[r2SCAN+rVV10] BaAg2SiS4 [I222]: volume = 23 Å³ per atom
[LDA] Ni11AuSn4Te8 [P63/mmc]: density = 8.77 g/cm³, energy above competing phases = 45 meV/atom, states at Fermi level = 0.53 per eV per atom